According to MS0, Se8VW3 [No. 187] (-0.8% biaxial strain in the (10-10) plane) has a net moment of 0.08 μB/atom. According to PBEsol, CmPd3 [No. 221] (+3% uniaxial strain along [110]) has a net moment of 0.00 μB/atom. According to PBEsol, IrMnTi [No. 74] (on the lattice of ZrMnIr) has a net moment of 0.00 μB/atom. At the r²SCAN level, manganese selenide [No. 164] (+1% biaxial strain in the (0001) plane) shows a net moment of 0.00 μB/atom. According to r²SCAN, Co3CuMoTa [No. 160] has a net moment of 1.11 μB/atom. According to HSEsol, Cr2SbTe6 [P-31m] has a net moment of 0.52 μB/atom. At the r²SCAN level, Ba3FeO9Sn2 [No. 164] (+1.6% uniaxial strain along [11-20]) shows a net moment of 0.27 μB/atom. According to AM05, D019 Co3Mo has a net moment of 0.15 μB/atom. At the vdW-DF-C09 level, AgCoCu3 [No. 160] (-2% biaxial strain in the (0001) plane) shows a net moment of 0.30 μB/atom. At the r²SCAN level, Co3Mn3Ni2 [No. 71] (+3% biaxial strain in the (100) plane) shows a net moment of 1.86 μB/atom. According to PBEsol, manganese gallium selenide [No. 82] (+0.5% uniaxial strain along [001]) has a net moment of 0.71 μB/atom. At the HSE06 level, Co7Mo6 [No. 166] shows a net moment of 1.12 μB/atom. At the r²SCAN level, Co5Fe [No. 65] (on the lattice of Cu5Fe) shows a net moment of 2.02 μB/atom. At the LDA level, Mo2Se8TaV [No. 156] (+1.5% uniaxial strain along [11-20], other dimensions held) shows a net moment of 0.07 μB/atom. According to WC, Co2Si2V [No. 139] (on the lattice of Co2ZrSi2) has a net moment of 0.26 μB/atom. At the r2SCAN+rVV10 level, Mo2O8TaTi [No. 187] shows a net moment of 0.06 μB/atom. According to PBEsol, Fe5Mn2Ti [No. 139] (+3% biaxial strain in the (001) plane) (remark: doubtful: it relaxed to a cell whose proportions differ from the given one's by over 8%) has a net moment of 0.60 μB/atom. According to rVV10, AlCl4I2V [No. 12] (on the lattice of VCrCl4I2) has a net moment of 0.25 μB/atom. According to HSE06, LaGd5IrSe2 [Amm2] has a net moment of 4.31 μB/atom. At the HSE06 level, Mg2VO3 [Immm] (+2% uniaxial strain along [010]) shows a net moment of 0.00 μB/atom. According to HLE17, Ag2AlCl6FeI2 [No. 1] (spins ferromagnetic) has a net moment of 0.42 μB/atom. At the PBEsol+SOC level, Ba2IrNiO6 [No. 225] shows a net moment of 0.44 μB/atom. At the MS-PBEl level, Al4Co3Cu [No. 47] shows a net moment of 0.27 μB/atom. At the HSE06 level, Mn3Ge [Pm-3m] (spins up-up-down) shows a net moment of 0.45 μB/atom. When Mn3Ge (D0_22, I4/mmm) is measured, the saturation moment per atom is 0.23 μB (298 K, composition Mn3.4Ge).